Computed values

According to r²SCAN on r²SCAN+rVV10 geometries, a surface Hf atom (bonded to 4 F and 4 O; 2.3 Å below the adsorbate-free surface's top heavy atom) beside intact adsorbed AlMe2Cl on fluorinated monoclinic HfO2(-111), with 18.3 F per nm² (coverage 0.76 per nm²) (remark: the surface is metastable, as it has a lower form; a bond of the surface opens; less sure, as electrons probably drifted into a level that the hole pulls down) has a Bader charge of Hf (with the core hole, counting its charge) of 2.84 e.
According to PBEsol + Kubo-Greenwood, amorphous Ru35Ta65 (melt-quenched, atoms at rest) (remark: the same calculation in r2SCAN missed its lab check on glasses; a learned potential made the glass) has a residual resistivity of 130 μΩ cm.
According to DFT (r2SCAN), Pt at the Σ7 (21-30)[0001] symmetric tilt grain boundary in hcp Ru (one solute atom per 0.61 nm²) (remark: this method missed its lab check) has a segregation energy from a substitutional site in bulk Ru (negative if bound) (most stable site) of -0.49 eV.
At the r²SCAN+rVV10 level, a C atom (in C2H3O; bonded to O and C, and to 3 Ti of the surface) of reacted acetic acid (split into C2H3O (on Ti) and OH (on Ti)) on adsorbate-free Ti(0001) (coverage 0.84 per nm²) (remark: other products may be lower) shows a bond length C-O of 1.41 Å, a bond length C-C of 1.51 Å, a shortest bond length C-Ti (to the surface) of 2.15 Å, a longest bond length C-Ti (to the surface) of 2.22 Å and a height above the adsorbate-free surface's top heavy atom of 1.4 Å.
According to PBEsol on r²SCAN geometries, Bi diffusion via vacancies in ScAl (space group No. 221) (starting from Bi on Sc's site and a vacancy of Sc, whose lowest pair has Bi moved to Al's site) (remark: not checked against measurements; may not be converged with the cell's size; the host rearranges differently round the pair and the lone vacancy) has a solute-vacancy binding energy (positive if they attract) of 0.63 eV.
According to HSE06 ΔSCF on r²SCAN geometries, a Li$_\text{In}$ center in InP (charge -2, atom: P with 1 Li at 2.43 Å and 3 In at 2.52 Å, 2.4 Å from the defect) (remark: such values missed their lab check, which had only other elements; one k-point can split like atoms by about 0.3 eV) has a core-level P 2p binding-energy shift (relative to the perfect crystal) of -1.05 eV.
According to r²SCAN+rVV10//rev-vdW-DF2, an adlayer of dmbd on Al/Ru-terminated RuAl(110) (1.77 nm² cell, dmbd: 2,3-dimethylbutadiene) (remark: not checked against measurements; at best metastable in rev-vdW-DF2; a forced packing, past saturation; the slab's lower magnetic state isn't used) has a mean adsorption energy per adsorbate (negative if bound) (4.5 per nm²) of -0.45 eV.
At the hybrid DFT (HSE06) level, Al on Zr's site next to Cl on O's site in monoclinic ZrO2 (space group P21/c) (charge -1, spin 1/2, on the O site with 3 Zr at a mean 2.09 Å, about C1 symmetry, nucleus: Zr with 7 O at 2.05 to 2.31 Å, 5.65 Å from the atom with the most spin) (remark: not checked against measurements) shows a quadrupole coupling eQVzz/h of ⁹¹Zr of -26.0 MHz and a field-gradient asymmetry η of 0.22.